DFT results

* K2BiNbO6 in Pmm2: PBEsol heat of formation -1.89 eV/atom
* cubic KCdF3 in Pm-3m: BLYP heat of formation -2.59 eV/atom
* BaHfGe in P4/nmm: MACE-MPA-0 (machine-learned potential) heat of formation -0.44 eV/atom
* CdAg in Pm-3m: optB88-vdW heat of formation -0.05 eV/atom [experiment: formation enthalpy = -10.9 kJ/mol (298 K)]